- vacuum-separated ZrO2 (100) slab containing 6 cation planes and constructed from the antipolar orthorhombic structure (space group Pbca), indexed on a 10.1 × 5.3 × 5.1 Å cell, with 1 NH3 taken up on each face per 27 Å² cell: r2SCAN+rVV10 (remark: not checked against measurements) average metal–NH3 bond length of surface μ_1-NH3 2.35 angstrom, average Bader charge per surface NH3 with 1 cation neighbor 0.06 e, mean cation–O bond length for 2-coordinate O at the surface 2.01 angstrom, average net atomic charge (Bader) of surface oxygen with 2 cation neighbors -1.27 e, mean cation–O bond length for 4-coordinate O at the surface 2.23 angstrom, average net atomic charge (Bader) of surface oxygen with 4 cation neighbors -1.37 e